DFT results

Compound, System, Functional, Remark, ¹⁷O quadrupole coupling C_Q (eQV_zz/h) [MHz]
"a-InGaZnO4 (low density, 4.75 g/cc)", "O atom (bonded to 3 In and 1 Zn at 1.96 to 2.27 Å), defect-free, quenched sample 8", r2SCAN with semicore states, such values missed their lab check; a learned potential made the glass, 2.53